First-principles data

Task: estimate the r2SCAN+rVV10 result for the reaction Si-N + H2O → Si-OH + H-N of one molecule with one Si-N bond in Si36N22C28H54 model of a-SiCN:H at 39 at% H (at one 1.75 Å bond picked for a low transition state, with the attacked Si bonded to 1 H and 3 N, and the leaving N to 3 Si at angles of 113° and 122° to the bond, in the product) (remark: the glass is a bond-switching model).
Answer: net atomic charge on the attacked Si (Bader) 3.04 e, atoms-in-molecules (AIM) net charge of the leaving nitrogen -1.95 e, net Bader charge on the reacting molecule's O -1.46 e and QTAIM charge of the transferred H atom 0.41 e